{"formula": "the aqueous cleavage of the Ge-Si bond of Ge(SiH3)(OH)2-SiH3 (a cluster model of SiGe) by F⁻", "case": "1 further explicit water, etchant at 1 mol/L, associative path", "xc": "ωB97M-V/C-PCM//B3LYP-D4", "remark": "this method missed its lab check; the change with temperature is unreliable; with so few waters the separated reactants lie too high, so the etchant seems too reactive; ωB97M-V's barriers for Ge and SiGe are far above those from measured etch rates", "lg(k/s⁻¹) per bond from Eyring theory at 80 °C and c(etchant) = 1 mol/L": 0.0}